DFT results

crystal & system & method & remark & ¹⁷⁷Hf isotropic hyperfine parameter a_iso [MHz] & dipolar ¹⁷⁷Hf hyperfine coupling constant T (A∥ = a_iso + 2T) [MHz] \\
\hline
m-HfO2 & Ir at an interstitial site, charge 0, spin 1/2, about C1 symmetry, nucleus: Hf with 7 O at 2.09 to 2.27 Å and 1 Ir at 2.55 Å, 2.55 Å from the atom with the most spin & DFT-HSE06 & hardly checked against measurements for such a metal; this charge is never the stable one; the isotropic part lacks core polarization & 26.1 & 4.97 \\